First-principles data

Zn2SnO4 (P4122):Ta_Zn 12.5%, 3.1×10²¹ cm⁻³, uncharged dopants in a regular array, each next to 6 oxygen atoms, r2SCAN lattice as before doping, point symmetry 1 at the dopant, SOC ignored
functional: LAK on r2SCAN geometries
remark: not checked against measurements; its carriers are neither clearly free nor bound
mean energy of the lowest majority-spin Ta d level in the conduction band (above the valence band edge): 3.17 eV
bottom of the lowest majority-spin Ta d level in the conduction band (above the valence band edge): 3.04 eV
top of the lowest majority-spin Ta d level in the conduction band (above the valence band edge): 3.29 eV
filling of the lowest majority-spin Ta d level in the conduction band: 98 %
share on Ta of the lowest majority-spin Ta d level in the conduction band: 71 %